Computed values

- rhombohedral NpPa6N12 (R-3), at a temperature of 600 K: r2SCAN meta-GGA lattice thermal conductivity within one 100 nm grain (a) 3.3 W/(m K), lattice thermal conductivity within one 100 nm grain (b) 3.3 W/(m K), lattice thermal conductivity within one 100 nm grain (c) 3.6 W/(m K)
- InGa2N3 (Cmc21): r2SCAN meta-GGA highest phonon frequency 704 cm-1, highest longitudinal phonon frequency at gamma 704 cm-1, mean phonon frequency 390 cm-1, Debye temperature of the mean phonon frequency 748 K, widest phonon gap 168 cm-1, zero point energy 72.5 meV/atom